bare Ru(0001), surface Ru atom (bonded to H and 9 Ru, and to Si of the adsorbate; 0.1 Å above the adsorbate-free surface's top heavy atom) beside reacted SiH(NMe2)3 (split into C6H18N3Si (on Ru) and H (on Ru)), coverage 0.99 per nm² by PBEsol ΔSCF on r²SCAN+rVV10 geometries (remark: its lab check passed, but had no case like this; other products may be lower) → core-level Ru 3d5/2 binding energy (from the Fermi level, calibrated to one measured line) 279.66 eV, core-level Ru 3d5/2 binding-energy shift (relative to the substrate's own line) -0.33 eV